Calculated properties

| Crystal | Case | Method | Remark | Interatomic distance between bonded Si and F atoms [Å] | Distance from adsorbate Si to the bonded surface Ni atom [Å] | Shortest bond length Si-Si (to the surface) [Å] | Longest bond length Si-Si (to the surface) [Å] | Height z (z = 0 at the top heavy atom of the adsorbate-free surface) [Å] |
|---|---|---|---|---|---|---|---|---|
| bare NiSi(010), in the setting Pnma, whose b is the shortest axis | Si atom (in FSi; bonded to F, and to Ni and 2 Si of the surface) of reacted SiF2 (split into FSi (on Ni and Si) and F (on Si)), coverage 0.89 per nm² | r2SCAN+rVV10 | the thin slab distorts; the surface is metastable, as it has a lower form; other products may be lower | 1.60 | 2.34 | 2.38 | 2.41 | 1.2 |